DFT results

Within PBEsol, Ca2MgNi4Sb3 [P-4m2] is found to have a density of states within about 0.4 eV of the Fermi level of 0.547 states/eV per atom. Within PBEsol, Hg substituting for In (site 2 of 3) in In7As4Sb3 [R3] (7.14% Hg) is found to have a theoretical gap between filled and empty levels of 0.000 eV. a F<sub>6</sub>KU(11-20) slab [No. 148] (7.7 Å film) was studied in PET-OMat-S (machine-learned potential), where its surface energy equals 0.05 J/m². Within LDA, In<sub>3</sub>Ti<sub>4</sub> [No. 176] (remark: doubtful: it includes the strain energy of another functional's geometry) is found to have an energy of formation of -0.14 eV per atom. Ni-site Bi (Bi<sub>Ni</sub>) (site 1 of 2) in BaNi<sub>4</sub>O<sub>8</sub> [No. 166] (25% Bi) was studied in AM05+U, where its density of states within about 0.4 eV of the Fermi level equals 0.055 states/eV per atom, its spin polarisation near the Fermi level equals 99.89 %, its net spin moment of the cell equals 3 μB and its largest spin moment on one atom equals 1.061 μB. Ag-site Mg (Mg<sub>Ag</sub>) in AgNaO [No. 67] (1 in 8) was studied in PBEsol, where its substitution energy equals -1.52 eV. Within LDA, O<sub>4</sub>TiV [No. 26] is found to have a largest spin moment on one atom of 1.071 μB. Within r²SCAN, an α-P<sub>4</sub>Ru(010) slab (11.6 Å film) is found to have a surface energy of 1.89 J/m².